| compound | system | functional | remark | result |
|---|---|---|---|---|
| the aqueous cleavage of the P-O bond of PH(O)(OCH2CH3)-OCH2CH3 by acid hydrolysis with H3O⁺ | 3 further explicit waters, etchant at 1 mol/L, associative path | PBE0-D3(BJ)/SMD//B3LYP-D4 | this method missed its lab check; probably too high, as the hydronium must stay beside the bond | relative Gibbs energy of the pre-reactive complex (25 °C, separated reactants as zero) 14.9 kJ/mol; Gibbs free energy of the first transition state (P-O bond formation) relative to the separated reactants at 25 °C 124.1 kJ/mol; Gibbs free energy at 25 °C of adduct intermediate Int1 referenced to the infinitely separated reactants 97.1 kJ/mol; ΔG of TS2 vs. separated reactants (H transfer, 25 °C) 98.0 kJ/mol; ΔG of the second intermediate vs. separated reactants (adduct, 25 °C) 98.8 kJ/mol |
| GeHCl⁺ formation from gas-phase GeHFCl (e⁻ + GeHFCl → GeHCl⁺ + F + 2e⁻) | - | ωB97M-V//ωB97X-D3(BJ) | not checked against measurements | thermochemical threshold at 0 K 13.12 eV |
| 7-layer stack of BN in Ab Bc Ca Ab Bc Ca Ab stacking | stacking order: bottom → top, anions: uppercase | HSE06 on r2SCAN+rVV10 geometries | not checked against measurements | fraction of the VBM state localized on layer 6 from the bottom 0.00 %; fraction of the VBM state localized on layer 7 from the bottom 0.00 %; conduction band edge at M with respect to the vacuum level above the slab -0.877 eV; projected weight of the lowest-energy conduction band state on layer 1 from the bottom 0.00 %; projected weight of the lowest-energy conduction band state on layer 2 from the bottom 0.00 %; projected weight of the lowest-energy conduction band state on layer 3 from the bottom 3 % |
| a-HfO2 slab with 6.7 surface OH per nm² | reaction [C6H6N]* + Ru(EtCp)2 → EtCp* + [C6H6N]Ru(EtCp) (Ru(EtCp)2 = bis(ethylcyclopentadienyl)ruthenium) at a full inhibitor layer of aniline (bound by aniline + OH* → C6H6N* + H2O; 4.2 per nm²), cell footprint 1.19 nm², gas pressure set to 10 Pa | transition-state theory on optB88-vdW//r2SCAN+rVV10 | not checked against measurements; from a constrained structure, not a true saddle; one patch of a glass that a learned potential made; the final products' energy is unknown; with estimated vibrations | lg(r_net / s⁻¹) per site, competing pathways excluded, T = 150 °C -58.2; lg(r_net / s⁻¹) per site, competing pathways excluded, T = 250 °C -47.5; lg(r_net / s⁻¹) per site, competing pathways excluded, T = 350 °C -40.1 |
| low quartz (SiO2) | Ge–K complex (Ge_Si–K_i), charge +1, atom: K with 9 O at 2.42 to 3.22 Å, 3 Si at 2.92 to 3.08 Å and 1 Ge at 3.07 Å, part of the defect | r2SCAN ΔSCF | such values missed their lab check, which had only other elements | ΔEB(K 2p) relative to K_i (q = +1) -0.04 eV; K 2p initial-state CLS vs. K_i (q = +1) -0.01 eV; K 2p XPS shift due to final-state effects (referenced to interstitial potassium in the +1 charge state) -0.03 eV |
| conversion of surface-bound cyclo[CCCH2CH2CCCH2CH] to cyclo[CCCH2CH2CCCHCH] by O adatoms, with OH* as co-product, on Ru(0001) | - | r2SCAN+rVV10//rev-vdW-DF2 | not checked against measurements | reaction energy for separately adsorbed reactants and products 0.50 eV |
| the gas-phase dissociative ionization e⁻ + SiHBrI2 → SiBrI2 + H⁺ + 2 e⁻ | - | r2SCAN-D4//ωB97X-D3(BJ) | not checked against measurements | thermochemical threshold at 0 K 16.98 eV |
| gas-phase negative ion formation via e⁻ + ZnI2 → ZnI + I⁻ | - | r2SCAN-D4//ωB97X-D3(BJ) | not checked against measurements | thermochemical threshold at 0 K 0.17 eV |